[r²SCAN+rVV10] Pca2₁ ZrO2 with 6.25% Gd on cation sites, compensated by vacancies on 1.56% of O sites, uniform cation-plane-crossing switching path through Pbcm (oxygen crosses), (001) film, ε_biax = +3%, one quasirandom Zr30Gd2O63 cell (remark: this method missed its lab check; real films switch at far lower fields): forward intrinsic coercive field (maximum-slope estimate from the switching path) = 14.7 MV/cm, backward intrinsic coercive field (maximum-slope estimate from the switching path) = 13.6 MV/cm
[B2GP-PLYP-D3(BJ)//ωB97X-D3(BJ)] the gas-phase dissociative ionization e⁻ + AsOF → AsF⁺ + O + 2 e⁻ (remark: not checked against measurements): thermochemical threshold at 0 K = 14.81 eV
[RPBE//r²SCAN+rVV10] LaF3(0001) slab, ligand transfer F* + TiCl4 → Cl* + TiFCl3, which hands Cl to a top La atom (originally bonded to 9 F), 1.33 nm² slab cell (remark: not checked against measurements): energy of adsorption before the reaction step (negative if bound) = 0.19 eV
[optB88-vdW//rev-vdW-DF2] an adlayer of atomic C on Si-terminated ZrSi2(021) (axes c < a < b), 0.92 nm² cell (remark: not checked against measurements; the surface itself rearranges): average formation energy per adsorbate at a coverage of 8.7 nm⁻², relative to gas-phase CH4 and H2 = 1.85 eV, average formation energy per adsorbate at a coverage of 10.9 nm⁻², relative to gas-phase CH4 and H2 = 1.90 eV, average formation energy per adsorbate at a coverage of 12.0 nm⁻², relative to gas-phase CH4 and H2 = 2.05 eV
[r2SCAN] 3C-SiC (F-43m) with N on 1.56% of the Si sites (7.6×10²⁰ cm⁻³), periodic array of neutral dopants, at the undoped r2SCAN lattice, site symmetry 3m, no spin-orbit coupling (remark: not checked against measurements; one dopant per cell can't show mixed charge states): number of free charge carriers in the host bands per impurity atom = 0.00
[r²SCAN+rVV10] tetragonal (P42/nmc) Hf0.5Zr0.5O2 doped with 6.25 at.% Ge (cation basis), epitaxially strained to the (001) plane of the polar phase at +1% biaxial strain, in its own lowest-energy orientation, single Hf15Zr15Ge2O64 SQS (remark: not checked against measurements; the tetragonal cell is distorted, and is tetragonal only on average): ε∞ (mean) = 4.79
[transition-state theory on RPBE] single Ta adatom at a square-microfacet (A-type) step on the Co(0001) surface (remark: the same calculation in r2SCAN+rVV10 missed its lab check on barriers): hopping rate per path along the step edge, at its foot, at 25 °C = 140000 s⁻¹, hopping rate per path along the step edge, at its foot, at 100 °C = 4e+06 s⁻¹, hopping rate per path along the step edge, at its foot, at 250 °C = 1.8e+08 s⁻¹, hopping rate per path along the step edge, at its foot, at 400 °C = 1.4e+09 s⁻¹
[HSE06] BN (F-43m), interstitial B, charge +2, spin 1/2, about C3v symmetry, nucleus: N with 5 B at 1.48 to 1.71 Å, 1.48 Å from the atom with the most spin, mean of 3 alike (remark: this charge is never the stable one): isotropic hyperfine parameter A_iso of ¹⁴N = 6.46 MHz, ¹⁴N dipolar HFCC A_dip (A∥ = A_iso + 2A_dip) = 2.48 MHz, ¹⁴N nuclear quadrupole coupling constant = -1.11 MHz, ηQ = 0.52, local spin population from Voronoi analysis = 0.041 electrons, atomic s spin population ρs (PAW sphere) = 0.002 electrons
[CCSD(T)//ωB97X-D3(BJ)] the gas-phase dissociative ionization e⁻ + SiOClBr → SiOBr + Cl⁺ + 2 e⁻ (remark: not checked against measurements): thermochemical threshold at 0 K = 17.14 eV
[DLPNO-CCSD(T)/CBS//B3LYP-D4 plus ωB97M-V/SMD solvation] HF-induced splitting of Si(OSiH3)(OH)2-OSiH3 (SiO2 model cluster) at its Si–O bond under aqueous conditions, microsolvated by 2 extra waters, 1 mol/L etchant, associative route (remark: this method missed its lab check): ΔG‡ at 25 °C (maximum rise in G from the reactants or any prior minimum) = 78.0 kJ/mol, log₁₀(k_TST/s⁻¹) per bond (25 °C, [etchant] = 1 M) = -0.9
[RPBE] Ni2Si (Pnma), Cu on Si's site (remark: not checked against measurements): ΔEf relative to the most stable Cu site (Ni-rich limit set by E_f = 0 for a native defect) = 0.00 eV, ΔEf relative to the most stable Cu site (Si-rich limit set by E_f = 0 for a native defect) = 2.13 eV, defect formation energy relative to the lowest-energy Cu site, with chemical potentials halfway between their extremes = 0.60 eV
[transition-state theory on HSE06-D3(BJ)//r²SCAN+rVV10] amorphous Al2O3 surface with an OH density of 7.2 nm⁻², reaction C6H15OSi* + H* → C6H16OSi at a full inhibitor layer of butyl(dimethylamino)dimethylsilane (bound by SiMe2(nBu)(NMe2) + H* → SiC6H15* + C2H7N; 2.7 per nm²), in-plane cell area 1.11 nm² (remark: r2SCAN+rVV10 missed its lab check on layers' densities and losses; one patch of a glass that a learned potential made; the slab has a lower form): Arrhenius activation energy Ea,f of the forward step, T = 250 °C = 0.37 eV, log10 of the forward rate constant in s⁻¹ at 250 °C = 9.3, log10 kr (reverse reaction, kr in s⁻¹) at 250 °C = 12.3, Arrhenius-form activation energy for release of the gaseous product from the surface at 250 °C = 1.22 eV, log10(k_des/s⁻¹) of the gaseous product at 250 °C = 7.6
[optB88-vdW//rev-vdW-DF2] CoCl2* dissociation to CoCl* + Cl* on the CoSi2(110) surface exposing both Co and Si (remark: this method puts whole depositions too far uphill): surface reaction energy ΔE, each adsorbate in its own cell = -0.68 eV
[r2SCAN] InGaZnO4 quenched into the amorphous state at 3 K ps⁻¹, O atom (bonded to 1 Ga and 2 Zn; 1.89 Å from the defect) at an O vacancy (charge +2; the missing O was bonded to 2 Ga and 1 Zn; nearest metals Ga at 1.9 Å, Zn at 1.9 Å, Ga at 2.0 Å, Zn at 3.2 Å and Zn at 3.3 Å) (remark: not checked against measurements; a learned potential made the glass; without the cell's charged background, about 0.2 eV higher per unit of positive charge; with the core hole its sign may differ): ΔEB(O 1s, initial state) with respect to the pristine-film O average = -0.20 eV, O 1s binding energy shift in the initial-state approximation, relative to the same atom without the defect = 0.07 eV
[PBE0-D3(BJ)/SMD//B3LYP-D4] aqueous reaction SiF3(N(SiH3)2) + H3PO4 → SiF3(OP(O)(OH)2) + SiH3(NHSiH3), 1 mol dm⁻³ in pure water, undissociated forms, no explicit solvent (remark: checked against only a few measurements): free energy of reaction ΔGr (T = 25 °C) = -12.5 kJ/mol
[r²SCAN+rVV10] wurtzite CoO(0001) with 5.7 bridging OH per nm² (a model of native cobalt oxide), reaction OH* + BuSH → SBu* + H2O (BuSH = butanethiol), in-plane cell area 1.40 nm²: transition-state Bader charge of the reacting O atom = -1.22 e, transition-state Bader charge of the reacting S atom = -0.17 e, transition-state Bader charge of the reacting H atom = 0.16 e
[r²SCAN+rVV10 on rescaled r²SCAN geometries] Ru (P63/mmc), F trapped at a vacancy (remark: not checked against measurements): log10 of the vacancy concentration per host atom required to trap 50% of the F at 100 °C = -60.4, log10 of the vacancy concentration per host atom required to trap 50% of the F at 400 °C = -33.9, log10 of the vacancy concentration per host atom required to trap 50% of the F at 800 °C = -21.6
[ωB97M-V/C-PCM//B3LYP-D4] the aqueous cleavage of the Si-Si bond of SiHF-Si on an edge of a ten-atom cage cut from silicon and capped with H, as on a (100) face (a cluster model of silicon) by HF, 3 further explicit waters, etchant at 1 mol/L, associative path (remark: this method missed its lab check; B3LYP-D4 and ωB97M-V disagree, so the saddle may be misplaced): ΔG‡ at 25 °C (maximum rise in G from the reactants or any prior minimum) = 95.6 kJ/mol, log₁₀(k_TST/s⁻¹) per bond (25 °C, [etchant] = 1 M) = -4.0
[rev-vdW-DF2] reaction Mo((CH3)3CN)2Cl2* + Al(CH3)2* → Mo((CH3)3CN)2Cl* + Al(CH3)2Cl* on Mo(110) (remark: this method missed its lab check; a lower path, on which other bonds change too, may exist; the barrier may be far too high, as the path may not begin at the reactant's lowest pose; further bonds break past the saddle): reaction barrier referenced to the separately adsorbed reactants = 0.66 eV
[PBE0-D3(BJ)//ωB97X-D3(BJ)] gaseous Ir(SiH3), name: (silyl)iridium (remark: not checked against measurements): first vertical ionization energy = 8.61 eV, adiabatic IP (cation undergoes rearrangement) = 7.15 eV, vertical electron affinity = 1.63 eV, adiabatic electron affinity = 1.80 eV, VDE (anion) = 1.88 eV
[HSE06 on r²SCAN+rVV10 geometries] Pca2₁ ZrO2 with 6.25% Bi on cation sites, compensated by vacancies on 1.56% of O sites, fully relaxed at zero stress, one Zr30Bi2O63 special quasirandom structure, uniform switching path that exchanges the polar and spacer layers (remark: not checked against measurements): energy barrier for polarization reversal = 39.1 meV per formula unit
[scalar-relativistic ωB97M-V] isolated neutral Ni–Bi atom pair, lowest-energy electronic solution found, classical scattering integral over the repulsive part of the pair potential, energy as ECM (remark: not checked against measurements): momentum-transfer cross section at 100 eV = 4.72 Å², momentum-transfer cross section at 300 eV = 3.06 Å², momentum-transfer cross section at 1000 eV = 1.72 Å², momentum-transfer cross section at 3000 eV = 0.953 Å²
[B2GP-PLYP-D3(BJ)//ωB97X-D3(BJ)] the gas-phase dissociation VO(OH)3 → VO(OH)2 + OH (remark: not checked against measurements): dissociation energy at 0 K = 4.37 eV
[optB88-vdW//rev-vdW-DF2] CH3C* dissociation into CH3* and C* on the Si-terminated Mo5Si3(110) surface (remark: not checked against measurements): surface reaction energy ΔE, each adsorbate in its own cell = 0.86 eV